DFT results

crystal	space group	system	functional	remark	result	experimental value
ZrRuSi	P-62m, hexagonal	at 3 gigapascals	DFT-PBEsol	-	relative volume variation -1.399 %	-
SiGe5N8	Pm, monoclinic	-	DFT-PBEsol	doubtful	enthalpy of formation -0.38 eV atom⁻¹	-
In3GaSe4	P3m1, trigonal	ε_[11-20] = -2%, uniaxial	PBE+D3(BJ)	-	mean atomic volume 27.7 Å^3/atom	-
ZrTa2N3	I4/mmm, tetragonal	-	optB88-vdW	-	near-Fermi-level density of states (DOS, window half-width ≈ 0.2 eV) 0.401 states/eV per atom	-
CrMnS2	P4/mmm, tetragonal	-	DFT-PBE	doubtful	enthalpy of formation 0.33 eV atom⁻¹	-
brookite TiO2	Pbca, orthorhombic	(001) plane strained biaxially by +1%, remaining dimensions unchanged	DFT-PBE	-	electron band mass 1.75 mₑ	unstrained TiO2 (anatase, I41/amd): electron mass 1 m_e (single crystal)
RbHgF3	Pm-3m	+2% biaxial strain in the (001) plane	DFT (LDA)	-	calculated energy band gap 0.28 eV	-
Pb2HfTiO6	I4mm, tetragonal	+1% equibiaxial strain in (100)	DFT-PBEsol	doubtful	electron band mass 0.55 mₑ	-